Simulation summary

| Compound | Symmetry | Method | Result |
|---|---|---|---|
| Ga₂Pt₉Sb | P4/mmm | r2SCAN | average QTAIM atomic volume of Pt 16.7 Å³; average QTAIM atomic volume of Ga 10.4 Å³; average QTAIM atomic volume of Sb 14.7 Å³ |
| Ga₂In₉Mg | P4/mmm | r2SCAN | average QTAIM atomic volume of Mg 8.6 Å³; average QTAIM atomic volume of In 26.5 Å³; average QTAIM atomic volume of Ga 22.5 Å³ |